r²SCAN+rVV10 run on monoclinic Ge8Se5S3 (space group No. 8) finished: energy of mixing from GeS and GeSe in the P3m1 structure = 5.326 meV/atom
SevenNet-l3i5 (machine-learned potential) run on monoclinic Ge4SeS3 (space group No. 8) (remark: doubtful: it includes the strain energy of another functional's geometry) finished: energy of mixing from GeS and GeSe in the P3m1 structure = 0.416 meV/atom